| crystal | system | method | remark | result |
|---|---|---|---|---|
| gaseous SiMe3(NHtBu) | name: (tert-butylamino)trimethylsilane | B2GP-PLYP-D3(BJ)//ωB97X-D3(BJ) | not checked against measurements | ionization energy without geometry relaxation 8.30 eV; AIE 7.84 eV |
| gaseous SnMeCl2 | name: dichloro(methyl)tin | CCSD(T)//ωB97X-D3(BJ) | not checked against measurements | ionization energy without geometry relaxation 8.72 eV; AIE 7.78 eV; electron affinity at the fixed neutral geometry 2.49 eV; EA_ad 3.17 eV; vertical electron detachment energy of the anion 3.61 eV |
| gaseous AlH2(NHMe) | name: dihydrido(methylamido)aluminium | r2SCAN-D4//ωB97X-D3(BJ) | this method's mean absolute error is over its lab check's limit | ionization energy without geometry relaxation 8.99 eV |
| gaseous SnFCl2 | name: dichlorofluorotin | B2GP-PLYP-D3(BJ)//ωB97X-D3(BJ) | not checked against measurements | ionization energy without geometry relaxation 10.01 eV; AIE 9.06 eV; electron affinity at the fixed neutral geometry 3.40 eV; EA_ad 4.15 eV; vertical electron detachment energy of the anion 4.61 eV |
| gaseous GeMe3(O2CH) | name: (formato)trimethylgermane | ωB97M-V//ωB97X-D3(BJ) | not checked against measurements | ionization energy without geometry relaxation 10.30 eV; AIE 9.12 eV |
| gaseous IrFCl | name: chlorofluoroiridium | r2SCAN-D4//ωB97X-D3(BJ) | not checked against measurements | ionization energy without geometry relaxation 10.01 eV; AIE 9.97 eV; electron affinity at the fixed neutral geometry 2.59 eV; EA_ad 2.68 eV; vertical electron detachment energy of the anion 2.80 eV |
| gaseous BMe3(NCMe) | name: (acetonitrile)trimethylboron | ωB97M-V//ωB97X-D3(BJ) | not checked against measurements | ionization energy without geometry relaxation 9.26 eV; AIE 8.13 eV; EA_ad 0.23 eV; vertical electron detachment energy of the anion 1.70 eV |
| gaseous CH2FCF3 | name: 1,1,1,2-tetrafluoroethane | r2SCAN-D4//ωB97X-D3(BJ) | this method's mean absolute error is over its lab check's limit | ionization energy without geometry relaxation 12.69 eV |
| gaseous WF5(NEt2) | name: (diethylamido)pentafluorotungsten | B2GP-PLYP-D3(BJ)//ωB97X-D3(BJ) | not checked against measurements | ionization energy without geometry relaxation 10.03 eV; electron affinity at the fixed neutral geometry 1.99 eV; EA_ad 2.41 eV; vertical electron detachment energy of the anion 2.74 eV |
| gaseous AlH2(NH2) | name: amidodihydridoaluminium | ωB97M-V//ωB97X-D3(BJ) | - | ionization energy without geometry relaxation 10.13 eV |
| gaseous In(PH3) | name: (phosphine)indium | PBE0-D3(BJ)//ωB97X-D3(BJ) | not checked against measurements | ionization energy without geometry relaxation 5.33 eV; AIE 5.23 eV; electron affinity at the fixed neutral geometry 0.33 eV; EA_ad 0.42 eV; vertical electron detachment energy of the anion 0.42 eV |
| gaseous Ir(SiH3)(CO)4 | name: tetracarbonyl(silyl)iridium | PBE0-D3(BJ)//ωB97X-D3(BJ) | not checked against measurements | ionization energy without geometry relaxation 9.10 eV; AIE 7.84 eV; EA_ad 1.06 eV; vertical electron detachment energy of the anion 2.21 eV |
| gaseous GeEt3Cl | name: chlorotriethylgermane | B2GP-PLYP-D3(BJ)//ωB97X-D3(BJ) | not checked against measurements | ionization energy without geometry relaxation 9.64 eV; AIE 8.82 eV |
| gaseous Rh(C2H4) | name: (ethylene)rhodium | B2GP-PLYP-D3(BJ)//ωB97X-D3(BJ) | not checked against measurements | ionization energy without geometry relaxation 7.32 eV; AIE 7.20 eV; electron affinity at the fixed neutral geometry 0.26 eV; EA_ad 0.29 eV; vertical electron detachment energy of the anion 0.28 eV |
| gaseous ZnCl | name: zinc monochloride | r2SCAN-D4//ωB97X-D3(BJ) | not checked against measurements | ionization energy without geometry relaxation 9.25 eV; AIE 9.13 eV; electron affinity at the fixed neutral geometry 1.85 eV; EA_ad 2.05 eV; vertical electron detachment energy of the anion 2.48 eV |
| gaseous MoO2Cl(OtBu) | name: (tert-butoxo)chlorodioxomolybdenum | ωB97M-V//ωB97X-D3(BJ) | not checked against measurements | ionization energy without geometry relaxation 10.97 eV; AIE 10.04 eV; electron affinity at the fixed neutral geometry 1.06 eV; EA_ad 2.03 eV; vertical electron detachment energy of the anion 2.76 eV |
| gaseous Mo(OH)2 | name: dihydroxomolybdenum | PBE0-D3(BJ)//ωB97X-D3(BJ) | not checked against measurements | ionization energy without geometry relaxation 7.92 eV; AIE 7.08 eV; electron affinity at the fixed neutral geometry 0.48 eV; EA_ad 0.59 eV; vertical electron detachment energy of the anion 0.67 eV |
| gaseous SnMe(NH2)3 | name: triamido(methyl)tin | ωB97M-V//ωB97X-D3(BJ) | not checked against measurements | ionization energy without geometry relaxation 8.97 eV; AIE 8.25 eV |
| gaseous IrI(CO) | name: carbonyliodoiridium | ωB97M-V//ωB97X-D3(BJ) | not checked against measurements; a ground state's spin is unsure | ionization energy without geometry relaxation 8.80 eV; AIE 8.77 eV; EA_ad 3.22 eV |
| gaseous CFBr | name: bromofluoromethylene | CCSD(T)//ωB97X-D3(BJ) | - | ionization energy without geometry relaxation 10.56 eV; AIE 9.87 eV |
| gaseous PH(iPr) | name: hydrido(isopropyl)phosphorus | r2SCAN-D4//ωB97X-D3(BJ) | not checked against measurements | ionization energy without geometry relaxation 8.77 eV; IE_ad (rearranged cation structure) 7.81 eV; electron affinity at the fixed neutral geometry 0.82 eV; EA_ad 0.92 eV; vertical electron detachment energy of the anion 0.92 eV |
| gaseous Fe(CO)2 | name: dicarbonyliron | PBE0-D3(BJ)//ωB97X-D3(BJ) | not checked against measurements | ionization energy without geometry relaxation 6.55 eV |
| gaseous As(vinyl) | name: vinylarsenic | r2SCAN-D4//ωB97X-D3(BJ) | not checked against measurements | ionization energy without geometry relaxation 8.44 eV; AIE 8.39 eV; electron affinity at the fixed neutral geometry 0.99 eV; EA_ad 1.08 eV; vertical electron detachment energy of the anion 1.08 eV |
| gaseous SbCl2(NHMe) | name: dichloro(methylamido)antimony | CCSD(T)//ωB97X-D3(BJ) | not checked against measurements | ionization energy without geometry relaxation 9.54 eV; EA_ad 1.50 eV; vertical electron detachment energy of the anion 2.75 eV |
| gaseous Sc(OH)3 | name: trihydroxoscandium | ωB97M-V//ωB97X-D3(BJ) | not checked against measurements | ionization energy without geometry relaxation 10.77 eV; AIE 10.09 eV; EA_ad 0.13 eV; vertical electron detachment energy of the anion 0.44 eV |
| gaseous MoClBr4 | name: tetrabromochloromolybdenum | ωB97M-V//ωB97X-D3(BJ) | not checked against measurements; unsure, as CCSD(T) disagrees | ionization energy without geometry relaxation 9.27 eV |
| gaseous GaH(NMe3) | name: hydrido(trimethylamine)gallium | r2SCAN-D4//ωB97X-D3(BJ) | not checked against measurements | ionization energy without geometry relaxation 6.91 eV; AIE 6.54 eV |
| gaseous Ru(PMe3) | name: (trimethylphosphine)ruthenium | B2GP-PLYP-D3(BJ)//ωB97X-D3(BJ) | not checked against measurements; spin-contaminated | ionization energy without geometry relaxation 5.77 eV; AIE 5.59 eV; electron affinity at the fixed neutral geometry 0.37 eV; EA_ad 0.48 eV |
| gaseous PH(OH) | name: hydrido(hydroxo)phosphorus | CCSD(T)//ωB97X-D3(BJ) | not checked against measurements | ionization energy without geometry relaxation 8.43 eV; AIE 8.29 eV; electron affinity at the fixed neutral geometry 0.41 eV; EA_ad 0.74 eV; vertical electron detachment energy of the anion 1.02 eV |
| gaseous In(NCO) | name: (isocyanato)indium | B2GP-PLYP-D3(BJ)//ωB97X-D3(BJ) | not checked against measurements | ionization energy without geometry relaxation 9.70 eV; AIE 9.42 eV; electron affinity at the fixed neutral geometry 0.47 eV; EA_ad 0.59 eV; vertical electron detachment energy of the anion 0.68 eV |
| gaseous SiS | name: silicon monosulfide | ωB97M-V//ωB97X-D3(BJ) | - | ionization energy without geometry relaxation 10.47 eV; AIE 10.20 eV |
| gaseous NiH | name: nickel monohydride | CCSD(T)//ωB97X-D3(BJ) | not checked against measurements | ionization energy without geometry relaxation 8.59 eV; AIE 8.59 eV; electron affinity at the fixed neutral geometry 0.43 eV |